DFT results

amorphous Ga-Zn mixed oxide with a molar Ga-to-Zn ratio of 5:1, Zn atom (neighbours O at 1.93, 2.00, 2.03 and 2.07 Å; nearest metal Ga at 2.83 Å), quenched structure 4, no defects by LAK ΔSCF on r2SCAN geometries (remark: not checked against measurements; a learned potential made the glass) -> XPS chemical shift ΔEb of the Zn 2p level relative to its mean in the defect-free film 0.10 eV